Simulation summary

isolated neutral Xe–Lu atom pair, lowest state found, E$_{int}$/V$_{nn}$, with V$_{nn}$ the nuclear repulsion energy by scalar-relativistic r²SCAN (remark: not checked against measurements) => screening function (1.5 Å apart) 0.00125, screening function (1.6 Å apart) 0.000946, screening function (1.8 Å apart) 0.000539, screening function (2 Å apart) 0.000308, screening function (2.2 Å apart) 0.000177, screening function (2.4 Å apart) 9.99e-05
amorphous In-Ga-Zn oxide (In:Ga:Zn = 1:1:4), O atom (neighbours Zn at 1.97 Å (which has 4 O), Zn at 1.99 Å (4 O), Zn at 2.01 Å (4 O), Zn at 2.03 Å (4 O)), defect-free, quenched sample 3, 1 eV broadening, energy scale calibrated to ZnO's measured peak by r²SCAN with a full core hole (remark: such values missed their lab check; a learned potential made the glass) => onset of the O K-edge absorption (where the cross-section reaches 0.25 Mb) 531.98 eV, centroid of the O K-edge absorption (over 528 to 548 eV) 538.55 eV, peak energy of the O K-edge absorption (1st of 2 peaks) 537.1 eV, peak energy of the O K-edge absorption (2nd of 2 peaks) 545.4 eV
HfO$_2$ (Pca2₁), (101)-oriented film, ε = -1% (biaxial), monodomain, x1 along the long cell axis, x3 along P referenced to fluorite by r2SCAN (remark: not checked against measurements) => elastic constant C44 101 GPa, elastic constant C55 99 GPa, elastic constant C66 145 GPa
bare Cu(111), reaction Co(CO)3(NO) → Co(CO)3* + NO*, 0.88 nm² cell, gas at 10 Pa by transition-state theory on rev-vdW-DF2//r²SCAN+rVV10 (remark: this method missed its lab check on sticking probabilities; a structure isn't fully relaxed; the product can fall back, so it assumes a further step that takes 1 s; with estimated vibrations) => log10 of the net rate per site in s⁻¹, ignoring competing reactions (150 °C) -4.1, log10 of the net rate per site in s⁻¹, ignoring competing reactions (250 °C) -5.8, log10 of the net rate per site in s⁻¹, ignoring competing reactions (350 °C) -7.0, log10 of the net rate per site in s⁻¹, ignoring competing reactions (450 °C) -7.7
an isolated pair of neutral Na and Au atoms, lowest electronic state found, relative to the separate atoms by scalar-relativistic Hartree-Fock (remark: not checked against measurements) => interaction energy (0.6 Å apart) 725.1 eV, interaction energy (0.7 Å apart) 428.5 eV, interaction energy (0.8 Å apart) 263.3 eV, interaction energy (0.9 Å apart) 166.7 eV, interaction energy (1 Å apart) 107.6 eV, interaction energy (1.1 Å apart) 70.05 eV
carbon-depositing step CNH$_2$* → NH$_2$* + C* on silicon-terminated Mo$_3$Si(110) by RPBE//rev-vdW-DF2 (remark: not checked against measurements) => reaction energy (each species adsorbed separately) 0.11 eV
CH$_3$OH* fragmentation step giving CH$_3$* + OH* on a RhAl(110) slab with an Al/Rh mixed termination by harmonic transition-state theory on optB88-vdW//rev-vdW-DF2 (remark: the same calculation in rev-vdW-DF2 missed its lab check on barriers) => log10 of the forward rate constant in s⁻¹ (200 °C) -0.5, log10 of the forward rate constant in s⁻¹ (300 °C) 1.9, log10 of the forward rate constant in s⁻¹ (400 °C) 3.7, log10 of the backward rate constant in s⁻¹ (300 °C, per site at unit coverages) -3.5, log10 of the reaction probability per collision from the gas (300 °C) -7.9
amorphous SiO$_2$ surface bearing 4.1 OH groups per nm², reaction O-H* + Ru(cymene)(chd) → O-Ru(chd)(cymene·H)* (Ru(cymene)(chd) = (1,3-cyclohexadiene)(p-cymene)ruthenium) at a full inhibitor layer of acetic acid (bound by AcOH + OH* → C2H3O2* + H2O; 3.4 per nm²), less one molecule per cell,, 10 Pa gas pressure, 1.45 nm² cell by transition-state theory on r²SCAN+rVV10 (remark: not checked against measurements; an unconfirmed saddle; one patch of a glass that a learned potential made; the slab has a lower form; with estimated vibrations) => log10 of the prefactor of the reaction from the adsorbed state in s⁻¹ (250 °C) 12.2, log10 of the rate constant of the reaction from the adsorbed state in s⁻¹ (250 °C) -6.1
C$_2$H$_4$ adsorbed on silicon (100)-(2×1) terminated with one Cl per dimer atom, coverage 0.85 per nm², reacted: 2 of its C on 1 Si, inserted into a surface bond, and in the surface 1 Si-Si bond opened by ωB97M-V//r²SCAN+rVV10 (remark: not checked against measurements; other products may be lower) => reactive adsorption energy from the gas (negative if exothermic) -0.81 eV
homogeneous gas-phase silylation step RhCl(CO)$_2$ + Si$_2$Cl$_6$ → Rh(SiCl$_3$)(CO)$_2$ + SiCl$_4$ by ωB97X-D3(BJ) => reaction entropy at 298 K and 1 bar -11.8 J/(mol K), zero-point contribution to the reaction enthalpy -0.4 kJ/mol
surface reaction Nb(CH$_3$O)$_5$_ads + H_ads → Nb(CH$_3$O)$_4$_ads + CH$_3$OH_ads on Si-terminated NbSi$_2$(10$\bar{1}$2) by RPBE//rev-vdW-DF2 (remark: this method puts whole depositions too far uphill) => reaction energy (each species adsorbed separately) 0.32 eV
TiO$_2$:Sc,Ta (rutile, 2 Sc_Ti + 2 Ta_Ti in 8 f.u.), lowest arrangement found, stress-free, space group Imma, the ideal rutile cell's axes a ≤ b by LDA (remark: the same calculation in PBEsol on the r2SCAN+rVV10 structure missed its lab check) => optical permittivity along a 6.11, optical permittivity along b 6.11, optical permittivity along c 7.07
formation of the V(OH)$_2$⁺/OH⁻ ion pair in electron collisions with free V(OH)$_3$ molecules by CCSD(T)//ωB97X-D3(BJ) (remark: not checked against measurements) => thermochemical threshold energy at 0 K 9.86 eV
non-crystalline InGaZnO$_4$ formed by cooling at 270 kelvin per picosecond, In atom (with a share of the trapped electrons; neighbours O at 2.10, 2.13, 2.31 and 2.34 Å; nearest metal Zn at 2.85 Å; 2.83 Å from the defect) at interstitial H (charge -1; as a hydroxyl; nearest metals Zn at 2.5 Å, Ga at 2.6 Å, Zn at 2.6 Å, Ga at 2.8 Å and In at 2.8 Å) by LAK on r²SCAN geometries (remark: such values missed their lab check, which had only other elements; a learned potential made the glass; it may ionize in a larger cell; metals trap two of the electrons, and in HSE06 such forms are almost never as stable as charge +1) => quadrupole coupling C_Q of ¹¹⁵In -263 MHz, field-gradient asymmetry η 0.38
isolated neutral Cr–Os atom pair, lowest electronic state found, relative to the separated-atom limit by scalar-relativistic ωB97M-V (remark: not checked against measurements) => interaction energy (0.3 Å apart) 10083.1 eV, interaction energy (0.35 Å apart) 6712.0 eV, interaction energy (0.4 Å apart) 4560.8 eV, interaction energy (0.45 Å apart) 3183.6 eV, interaction energy (0.5 Å apart) 2284.7 eV, interaction energy (0.6 Å apart) 1243.6 eV
the reactant complex of the gas-phase ligand exchange Si(CH3)3(N(CH3)2) + Al(CH3)3 → Si(CH3)4 + Al(N(CH3)2)(CH3)2, singlet by ωB97X-D3(BJ) => Si-N distance (bond that the reaction breaks) 1.81 Å, Si-N Mayer bond order (bond that the reaction breaks) 0.84, Al-C distance (bond that the reaction breaks) 1.98 Å, Al-C Mayer bond order (bond that the reaction breaks) 1.04, Si-C distance (bond that the reaction forms) 3.63 Å, Si-C Mayer bond order (bond that the reaction forms) 0.03
Mo (space group Im$\bar{3}$m), interstitial Cl atom (Cl$_{\mathrm{i}}$), another low-energy configuration, Cl with 6 neighboring Mo, 1.58 Å from the closest Mo site of the perfect crystal by r2SCAN => Bader charge of Cl -1.04 e, Bader volume of Cl 12.5 Å³
brookite TiO2 with 4 Al for Ti and 2 O vacancies in 8 formula units, lowest arrangement found, stress-free, space group Pc by HSE06 on r²SCAN+rVV10 geometries (remark: not checked against measurements; the brookite cell is partly reconstructed; the brookite cell's phonons weren't tested) => calculated band gap 4.20 eV
wurtzite CoO(0001) with 5.7 bridging OH per nm² (a model of cobalt's native oxide), reaction RuCp2 → C10H9Ru* + H* (by C-H scission, and then H2O leaves to the gas, taking the surface's OH with it; RuCp2 = bis(cyclopentadienyl)ruthenium), 1.40 nm² cell by HSE06-D3(BJ)//r²SCAN+rVV10 (remark: not checked against measurements) => reaction energy (from the separated reactants to the adsorbed products) -0.54 eV, reaction energy (from the separated reactants to the separated products) 0.58 eV, desorption energy of the gaseous product 1.12 eV
gaseous ScCl2⁻, anion of: scandium dichloride by ωB97M-V//ωB97X-D3(BJ) => ground-state spin multiplicity 1
PO on Si-terminated C54-TiSi$_2$(111) by rev-vdW-DF2 (remark: this method missed its lab check) => formation energy (against H2O(g), PH3(g) and H2(g)) -0.98 eV
zinc blende GaAs, Au substitutional on Ga (Au$_{\mathrm{Ga}}$) by r2SCAN => distance from the Au atom to its nearest neighbour, As (charge -1) 2.47 Å, displacement of the Au atom from the lattice site (charge -1) 0.06 Å, distance from the Au atom to its nearest neighbour, As (charge -2) 2.46 Å, displacement of the Au atom from the lattice site (charge -2) 0.09 Å
Ru(0001) surface with a 1/4 ML p(2×2) oxygen adlayer in hcp hollow sites, N atom (in N2; bonded to N, and to Ru of the surface) of reacted N2O (split into N2 (on Ru) and O (on Ru)), at a coverage of 0.99/nm² by RPBE ΔSCF on r²SCAN+rVV10 geometries (remark: other products may be lower) => core-level N 1s binding energy (from the Fermi level, calibrated to one measured line) 400.11 eV
reaction AsOF$_3$(g) + e⁻ → AsOF$_2$⁺(g) + F(g) + 2e⁻ by PBE0-D3(BJ)//ωB97X-D3(BJ) (remark: not checked against measurements) => thermochemical threshold energy at 0 K 15.20 eV
Mn(OH)⁻ + OH channel of dissociative attachment to Mn(OH)$_2$ in the gas phase by ωB97M-V//ωB97X-D3(BJ) (remark: not checked against measurements) => thermochemical threshold energy at 0 K 3.29 eV
clean NiSi(010) surface (indexed in Pnma with b as the shortest axis), Zn atom (bonded to 2 C, and to 2 Si and Ni of the surface) of intact adsorbed ZnMe2, at a coverage of 0.89/nm² by r²SCAN ΔSCF on r²SCAN+rVV10 geometries (remark: not checked against measurements; the thin slab distorts; the surface is metastable, as it has a lower form; at best metastable, as a reacted form is lower) => core-level Zn 2p3/2 binding-energy shift (relative to Zn bonded to 2 C in gaseous ZnMe2, after adding the adsorbate-free surface's work function) -2.87 eV, initial-state part of the Zn 2p3/2 shift (relative to Zn bonded to 2 C in gaseous ZnMe2, after adding the adsorbate-free surface's work function) 0.84 eV, final-state (screening) part of the Zn 2p3/2 shift (relative to Zn bonded to 2 C in gaseous ZnMe2, after adding the adsorbate-free surface's work function) -3.71 eV
cyclo[C(CHCH$_3$)CHCHCHCH]* + O* → cyclo[C(CHCH$_2$)CHCHCHCH]* + OH* on Co(0001) by optB88-vdW//rev-vdW-DF2 (remark: the same calculation in rev-vdW-DF2 missed its lab check) => activation barrier from the separately adsorbed reactants 1.15 eV
layered hexagonal polymorph of GaN with its layers kept planar, wz (0001) in-plane lattice, ε$_∥$ = -3% by HSE06 on r²SCAN+rVV10 geometries (remark: not checked against measurements) => energy relative to the wurtzite film 696.8 meV per formula unit
CrB-type YSi (space group Cmcm), monocrystalline with (010) top facet, current flow along [001], zero surface specularity by r²SCAN + a Boltzmann size-effect model (remark: not checked against measurements; its bulk resistivity comes from a calculation that missed its lab check) => square-wire resistivity at 295 K (5 nm wide) 20.3 μΩ cm, square-wire resistivity at 295 K (10 nm wide) 16.0 μΩ cm, square-wire resistivity at 295 K (20 nm wide) 13.8 μΩ cm
gas-phase dissociation MoCl5(NHMe2) → MoCl4(NHMe2) + Cl by B2GP-PLYP-D3(BJ)//ωB97X-D3(BJ) (remark: not checked against measurements) => bond dissociation energy at 0 K 1.97 eV
pseudomorphic V/ZrN(100) with a clean substrate surface by PBEsol (remark: the same calculation in r2SCAN+rVV10 missed its lab check on wetting; the program warned about an electronic state) => binding energy per atom of the first monolayer against free atoms (positive if bound) 4.58 eV
orthorhombic HfO2(100) on amorphous SiO2, model's 3 O atoms bonded to two Hf in the orthorhombic HfO2 in a stack by PBEsol on HSE06 geometries (remark: atoms' shifts narrowly missed their lab check; one small model of the interface) => mean initial-state O 1s binding-energy shift (relative to the mean line inside the orthorhombic HfO2) -0.74 eV, lowest initial-state O 1s binding-energy shift (relative to the mean line inside the orthorhombic HfO2) -0.75 eV, highest initial-state O 1s binding-energy shift (relative to the mean line inside the orthorhombic HfO2) -0.73 eV